According to HISS, titanium on the zinc site with added hydrogen near the interface of a-Al2O3 on a-InGaZn4O7 (in the amorphous InGaZn4O7, 2.3 Å away from interface 1) (remark: one site in one model; a metastable level in HSE06; the glass itself may hold the carrier; includes a wider rearrangement of the stack; a lower state of another sort isn't counted; the same calculation in HSE06 missed its lab check) has a defect level (+2/+1) above EV of a-InGaZn4O7 of 3.38 eV.